r2SCAN+U predicts that the lanthanum copper molybdenum oxide La4Cu3MoO12 (P21/m) has a Λ_50 (r2SCAN+U phonon BTE, 300 K) of 20.5 nm and a relative weight of four-phonon processes in the scattering of heat-conducting phonons at 300 K (r2SCAN+U Boltzmann transport) of 19.1 %.

r2SCAN+U gives V4O5(PO4)2 (P1) a Λ_50 (r2SCAN+U phonon BTE, 300 K) of 31.3 nm, a relative weight of four-phonon processes in the scattering of heat-conducting phonons at 300 K (r2SCAN+U Boltzmann transport) of 5.5 % and an enhancement of lattice thermal conductivity by isotopic purification at 300 K (r2SCAN+U) of 0.08 %.

r2SCAN+U predicts that the radium copper cadmium fluoride RaCuCdF7 (P21/c) has a Λ_50 (r2SCAN+U phonon BTE, 300 K) of 9.9 nm and a relative weight of four-phonon processes in the scattering of heat-conducting phonons at 300 K (r2SCAN+U Boltzmann transport) of 19.6 %.

r2SCAN+U gives tetragonal spinel Cu2GeO4 a Λ_50 (r2SCAN+U phonon BTE, 300 K) of 63.6 nm and a relative weight of four-phonon processes in the scattering of heat-conducting phonons at 300 K (r2SCAN+U Boltzmann transport) of 12.0 %.

r2SCAN+U gives the magnesium nickel oxide MgNi4O8 (R-3m) a Λ_50 (r2SCAN+U phonon BTE, 300 K) of 76.6 nm, a relative weight of four-phonon processes in the scattering of heat-conducting phonons at 300 K (r2SCAN+U Boltzmann transport) of 2.8 % and an enhancement of lattice thermal conductivity by isotopic purification at 300 K (r2SCAN+U) of 4.0 %.

r2SCAN+U predicts that the gadolinium molybdenum oxide Gd2MoO6 (C2/c) has a Λ_50 (r2SCAN+U phonon BTE, 300 K) of 26.2 nm and a relative weight of four-phonon processes in the scattering of heat-conducting phonons at 300 K (r2SCAN+U Boltzmann transport) of 4.7 %.

r2SCAN+U gives the iron tungsten oxide Fe2WO6 (Pbcn) a Λ_50 (r2SCAN+U phonon BTE, 300 K) of 41.7 nm and a relative weight of four-phonon processes in the scattering of heat-conducting phonons at 300 K (r2SCAN+U Boltzmann transport) of 6.0 %.

r2SCAN+U gives MgNiAs2O7 (P21/c) a Λ_50 (r2SCAN+U phonon BTE, 300 K) of 45.1 nm and a relative weight of four-phonon processes in the scattering of heat-conducting phonons at 300 K (r2SCAN+U Boltzmann transport) of 12.9 %.

r2SCAN+U predicts that spiroffite (Mn2Te3O8) has a Λ_50 (r2SCAN+U phonon BTE, 300 K) of 19.7 nm, a relative weight of four-phonon processes in the scattering of heat-conducting phonons at 300 K (r2SCAN+U Boltzmann transport) of 12.7 % and an enhancement of lattice thermal conductivity by isotopic purification at 300 K (r2SCAN+U) of 0.22 %.

r2SCAN+U predicts that GaCr(BO3)2 (R-3) has a Λ_50 (r2SCAN+U phonon BTE, 300 K) of 69.5 nm and a relative weight of four-phonon processes in the scattering of heat-conducting phonons at 300 K (r2SCAN+U Boltzmann transport) of 2.8 %.

r2SCAN+U predicts that the iron vanadium oxide FeV2O6 (C2/c) has a Λ_50 (r2SCAN+U phonon BTE, 300 K) of 4.2 nm and a relative weight of four-phonon processes in the scattering of heat-conducting phonons at 300 K (r2SCAN+U Boltzmann transport) of 22.0 %.

r2SCAN+U gives sarcopside-type nickel phosphate (P21/c) a Λ_50 (r2SCAN+U phonon BTE, 300 K) of 48.5 nm and a relative weight of four-phonon processes in the scattering of heat-conducting phonons at 300 K (r2SCAN+U Boltzmann transport) of 3.0 %.

r2SCAN+U gives rock-salt nickel oxide a Λ_50 (r2SCAN+U phonon BTE, 300 K) of 161.2 nm and a relative weight of four-phonon processes in the scattering of heat-conducting phonons at 300 K (r2SCAN+U Boltzmann transport) of 9.0 %.

r2SCAN+U gives the strontium manganese hafnium oxide Sr2MnHfO6 (I4/m) a Λ_50 (r2SCAN+U phonon BTE, 300 K) of 3.0 nm and a relative weight of four-phonon processes in the scattering of heat-conducting phonons at 300 K (r2SCAN+U Boltzmann transport) of 15.6 %.

r2SCAN+U predicts that BaSr3Mn4O12 (P-6m2) has a Λ_50 (r2SCAN+U phonon BTE, 300 K) of 4.1 nm and a relative weight of four-phonon processes in the scattering of heat-conducting phonons at 300 K (r2SCAN+U Boltzmann transport) of 18.2 %.

r2SCAN+U predicts that the barium cobalt oxide BaCoO2 (P3121) has a Λ_50 (r2SCAN+U phonon BTE, 300 K) of 38.3 nm and a relative weight of four-phonon processes in the scattering of heat-conducting phonons at 300 K (r2SCAN+U Boltzmann transport) of 11.8 %.

r2SCAN+U predicts that MnGa2O4 (Imma) has a Λ_50 (r2SCAN+U phonon BTE, 300 K) of 123.6 nm and a relative weight of four-phonon processes in the scattering of heat-conducting phonons at 300 K (r2SCAN+U Boltzmann transport) of 4.8 %.

r2SCAN+U gives ZnFe(CO3)2 (R-3) a Λ_50 (r2SCAN+U phonon BTE, 300 K) of 14.5 nm and a relative weight of four-phonon processes in the scattering of heat-conducting phonons at 300 K (r2SCAN+U Boltzmann transport) of 7.5 %.

r2SCAN+U gives the lanthanum molybdenum oxide LaMoO3 (Pnma) a Λ_50 (r2SCAN+U phonon BTE, 300 K) of 37.8 nm and a relative weight of four-phonon processes in the scattering of heat-conducting phonons at 300 K (r2SCAN+U Boltzmann transport) of 8.3 %.

r2SCAN+U predicts that CeNiTeO6 (P42nm) has a Λ_50 (r2SCAN+U phonon BTE, 300 K) of 12.2 nm and a relative weight of four-phonon processes in the scattering of heat-conducting phonons at 300 K (r2SCAN+U Boltzmann transport) of 5.4 %.